At the DFT-r2SCAN level, rhombohedral Mn3SiGe (R-3m) shows a calculated density of 6.121 g/cm^3, a mean nearest-neighbor separation of 2.496 Å, a lattice parameter a of 5.105 Å, a unit-cell parameter c of 19.15 Å, a mean interatomic distance between germanium and its 6 nearest neighbouring atoms of 2.515 Å and a mean interatomic distance between silicon and its 6 nearest neighbouring atoms of 2.544 Å.

According to DFT-PBEsol, Co4Pd5PtNi2 (P1) has a calculated density of 11.68 g/cm^3, a mean nearest-neighbor separation of 2.498 Å, a lattice parameter a of 5.287 Å, a cell length b of 5.290 Å, a unit-cell parameter c of 6.852 Å and a mean interatomic distance between palladium and its 12 nearest neighbouring atoms of 2.651 Å.

According to DFT-r2SCAN, monoclinic W3TaNb2Pt6 (C2/m) has a calculated density of 18.38 g/cm^3, a mean nearest-neighbor separation of 2.759 Å, a lattice parameter a of 7.820 Å, a cell length b of 8.229 Å, a unit-cell parameter c of 6.183 Å and a cell angle beta (conventional cell) of 108.5 degrees.

According to DFT-r2SCAN, tetragonal ordered Pt2CuIn0.5Ga0.5 (I4/mmm) has a calculated density of 15.35 g/cm^3, a mean nearest-neighbor separation of 2.720 Å, a lattice parameter a of 5.665 Å, a unit-cell parameter c of 7.363 Å, a mean interatomic distance between gallium and its 12 nearest neighbouring atoms of 2.758 Å and a mean interatomic distance between indium and its 12 nearest neighbouring atoms of 2.758 Å.

According to DFT-r2SCAN, monoclinic HfTi3CrN4 (Cm) has a calculated density of 7.361 g/cm^3, a mean nearest-neighbor separation of 2.040 Å, a lattice parameter a of 9.401 Å, a cell length b of 4.335 Å, a unit-cell parameter c of 6.644 Å and a cell angle beta (conventional cell) of 134.2 degrees.

According to HSE06+D3, triclinic Sb2SnTeSe4 (P1) has a calculated density of 4.725 g/cm^3, a mean nearest-neighbor separation of 2.583 Å, a lattice parameter a of 6.770 Å, a cell length b of 6.950 Å, a unit-cell parameter c of 7.168 Å and a mean interatomic distance between selenium and its 2 nearest neighbouring atoms of 2.573 Å.

According to HSE06+D3, monoclinic Bi3SbS2Se2Te2 (Pm) has a calculated density of 6.798 g/cm^3, a mean nearest-neighbor separation of 2.821 Å, a lattice parameter a of 7.150 Å, a cell length b of 4.125 Å, a unit-cell parameter c of 10.53 Å and a cell angle beta (conventional cell) of 105.4 degrees.

According to DFT-r2SCAN, HfZrNb3MoN6 (Amm2) has a calculated density of 9.241 g/cm^3, a mean nearest-neighbor separation of 2.194 Å, a lattice parameter a of 5.581 Å, a cell length b of 3.009 Å, a unit-cell parameter c of 15.59 Å and a mean interatomic distance between hafnium and its 6 nearest neighbouring atoms of 2.266 Å.

At the DFT-r2SCAN level, monoclinic Mg2Pd5Ag5 (C2/m) shows a calculated density of 9.623 g/cm^3, a mean nearest-neighbor separation of 2.778 Å, a lattice parameter a of 11.88 Å, a cell length b of 4.065 Å, a unit-cell parameter c of 8.911 Å and a cell angle beta (conventional cell) of 116.0 degrees.

At the DFT-r2SCAN level, orthorhombic ordered Zn0.75Cd0.25Se0.125Te0.875 (Pmm2) shows a calculated density of 5.604 g/cm^3, a mean nearest-neighbor separation of 2.638 Å, a lattice parameter a of 4.364 Å, a cell length b of 8.748 Å, a unit-cell parameter c of 12.34 Å and a mean interatomic distance between zinc and its 4 nearest neighbouring atoms of 2.646 Å.

At the DFT-r2SCAN level, orthorhombic CaPbCu2As2F2 (Imma) shows a calculated density of 6.673 g/cm^3, a mean nearest-neighbor separation of 2.400 Å, a lattice parameter a of 5.518 Å, a cell length b of 5.587 Å, a unit-cell parameter c of 18.15 Å and a mean interatomic distance between calcium and its 4 nearest neighbouring atoms of 2.270 Å.

At the DFT-r2SCAN level, orthorhombic TaTi4WRu6 (Imm2) shows a calculated density of 10.95 g/cm^3, a mean nearest-neighbor separation of 2.640 Å, a lattice parameter a of 4.338 Å, a cell length b of 6.236 Å, a unit-cell parameter c of 13.04 Å and a mean interatomic distance between tantalum and its 8 nearest neighbouring atoms of 2.667 Å.

At the DFT-r2SCAN level, Sn2Cd6TeSSe6 (Amm2) shows a calculated density of 6.607 g/cm^3, a mean nearest-neighbor separation of 2.814 Å, a lattice parameter a of 8.210 Å, a cell length b of 8.189 Å, a unit-cell parameter c of 11.55 Å and a mean interatomic distance between sulfur and its 6 nearest neighbouring atoms of 2.813 Å.

At the DFT-r2SCAN level, orthorhombic Y3LuSc4In4O2 (Amm2) shows a calculated density of 5.931 g/cm^3, a mean nearest-neighbor separation of 2.572 Å, a lattice parameter a of 6.257 Å, a cell length b of 6.257 Å, a unit-cell parameter c of 15.92 Å and a mean nearest-neighbour distance of Y of 2.633 Å.

At the DFT-PBEsol level, Rb2Na4AsP (Pmm2) shows a calculated density of 2.533 g/cm^3, a mean nearest-neighbor separation of 3.103 Å, a lattice parameter a of 5.001 Å, a cell length b of 6.659 Å, a unit-cell parameter c of 7.260 Å and a mean interatomic distance between phosphorus and its 6 nearest neighbouring atoms of 2.956 Å.

According to DFT-r2SCAN, monoclinic ordered Mg0.5Cd0.5Te0.75S0.25 (Cm) has a calculated density of 4.532 g/cm^3, a mean nearest-neighbor separation of 2.645 Å, a lattice parameter a of 14.80 Å, a cell length b of 4.493 Å, a unit-cell parameter c of 7.710 Å and a cell angle beta (conventional cell) of 100.4 degrees.